| Crystal | Space group | Theory | Result |
|---|---|---|---|
| Ba₂TaTiO₆ | P4/mmm | MACE-MPA-0 (machine-learned potential) | shear modulus (Hill average) 86.65 GPa; Young's modulus (Hill average) 216.8 GPa; elastic constant C11 292.2 GPa; elastic constant C12 99.24 GPa; elastic constant C13 87.53 GPa; elastic constant C33 199.8 GPa |
| Mg2Ta2O7 | Fd-3m | PBEsol | shear modulus (Hill average) 89.97 GPa; Young's modulus (Hill average) 223.5 GPa; elastic constant C11 275.3 GPa; elastic constant C12 78.74 GPa; elastic constant C44 84.83 GPa |